Calculations on Ga on As's site near the interface of Al2O3 on As-terminated GaAs(001) (6.5 Å into the GaAs from interface 2, the lower As-terminated (001) face of GaAs against Al2O3, at a site bonded to 4 Ga) with DFT (r2SCAN) (remark: one site in one model; shallow levels aren't counted) yield a stable charge with the Fermi level at the VBM of GaAs of 0.00 e and a stable charge with the Fermi level at the CBM of GaAs of -2 e.